DFT results

According to r2SCAN with HSE06 band edges, interstitial As (Asᵢ) in 4H-carborundum in P6₃mc (remark: a lower state may be missing; the guest may have taken a host atom's site; such peaks were too low in GaN) has a PL peak position for radiative electron capture by the +2 charge state of 1.18 eV.

According to rev-vdW-DF2 with HSE06 band edges, Mg replacing Al (MgAl) in alpha-aluminium oxide (μi = μi(pure element) for every species) (remark: not checked against measurements) has an energy of defect formation with the Fermi level at the gap centre of 1.11 eV and a defect charge state q (EF at midgap) of -1 e.

According to rev-vdW-DF2, chlorine adatom layer on the CoSi(100) surface exposing both cobalt and silicon (supercell area of 1.17 nm²) (remark: not checked against measurements; the surface itself rearranges) has a mean formation energy per adsorbate at 8.5 per nm², against Cl₂(g) of -1.69 eV, a mean formation energy per adsorbate at 10.2 per nm², against Cl₂(g) of -1.52 eV, a mean formation energy per adsorbate at 11.1 per nm², against Cl₂(g) of -1.39 eV and a mean formation energy per adsorbate at 13.7 per nm², against Cl₂(g) of -1.08 eV.

According to PBE0-D3(BJ), the gas-phase reaction In(OEt)3 → In(OH)(OEt)2 + C2H4 (remark: not checked against measurements) has an enthalpy of reaction at 298 K of 65.9 kJ/mol and a molar reaction entropy Δ_rS_m at 298 K and 1 bar of 164 J/(mol K).

At the RPBE level, a single Ir adatom on 1.5% biaxially tensile-strained Cu(110) (remark: the same calculation in r2SCAN+rVV10 missed its lab check on metal adatoms; the adatom is metastable, as it's lower once it enters or rearranges the surface) shows a ΔE_ads from the free atom (negative = exothermic) of -4.781 eV.

According to r2SCAN-D4//ωB97X-D3(BJ), the gas-phase ion-pair formation e⁻ + TaF5(py) → TaF4(py)⁺ + F⁻ + e⁻ (py: pyridine) (remark: not checked against measurements) has a thermodynamic threshold (T = 0 K) of 9.02 eV.

According to HSE06, interstitial Hf (Hfᵢ) in elemental silicon-I (charge 0, spin 1, about C3v symmetry, nucleus: Si with 4 Si at 2.31 to 2.46 Å and 1 Hf at 2.52 Å, 2.52 Å from the atom with the most spin, mean of 3 alike) (remark: the ground state is unsure; sensitive to the k-mesh) has a net spin within the atom's Voronoi cell of 0.053 electrons, a s contribution to the site's PAW-sphere spin magnetisation of 0.002 electrons, a spin-up minus spin-down p occupation in the atom's PAW sphere of -0.005 electrons and a d-projected spin magnetization within the atom's PAW sphere of 0.012 electrons.

According to transition-state theory on ωB97M-V//PBE0-D3(BJ), the gas-phase reaction TiCp(OMe)3 + HF → TiF(OMe)3 + CpH (remark: not checked against measurements; the barrier from the reactants' complex may be much higher) has a log10(k′/s⁻¹), with k′ the pseudo-first-order rate constant at 100 Pa co-reactant and 200 °C of -3.1, a log10(k′/s⁻¹), with k′ the pseudo-first-order rate constant at 100 Pa co-reactant and 300 °C of -2.1 and a log10(k′/s⁻¹), with k′ the pseudo-first-order rate constant at 100 Pa co-reactant and 400 °C of -1.3.

At the r2SCAN+rVV10 level, pyrrolidine adsorbed on α-cristobalite SiO2(101) with 4.9 single silanols per nm² (0.61 intact molecules per nm²) (remark: this method missed its lab check) shows an adsorption energy E_ads (negative = exothermic) of -1.02 eV.

At the RPBE//rev-vdW-DF2 level, the bond scission of adsorbed MoOCl₂ that gives MoOCl* and Cl* on molybdenum (111) (remark: this method puts whole depositions too far uphill) shows a reaction energy for separately adsorbed reactants and products of -0.10 eV.

According to r2SCAN+rVV10, wurtzite Al₀.₇₅Sc₀.₂₅N alloyed with Mg and Si at 8.33% and 8.33% of the cation sites, respectively (relaxed lattice parameters and positions (zero stress), one Al₂₈Sc₁₂Si₄Mg₄N₄₈ SQS, no configurational averaging) has an average Born effective charge of Al perpendicular to the c axis of 2.61 e, an average Born effective charge of Al along the c axis of 2.74 e, an average Born effective charge of Si perpendicular to the c axis of 3.22 e, an average Born effective charge of Si along the c axis of 3.26 e, an average Born effective charge of Sc perpendicular to the c axis of 2.99 e and an average Born effective charge of Sc along the c axis of 3.29 e.

According to ωB97M-V//ωB97X-D3(BJ), the gas-phase dissociative electron attachment e⁻ + SiH3(iPr-amd) → SiH3 + iPr-amd⁻ (iPr-amd: N,N'-diisopropylacetamidinato) (remark: not checked against measurements) has a thermodynamic threshold (T = 0 K) of 2.03 eV.